LDA gives the (112̄0) facet of trigonal Cu₂ScYO₄ in P3̄m1 (8.4 Å thick) a theoretical smallest direct gap of 2.112 eV.
HISS predicts that a (010)-oriented film of Zn₃CdMgTe₅ (~9 Å thick, indexed on the ordered crystal's axes) has a theoretical smallest direct gap of 3.103 eV.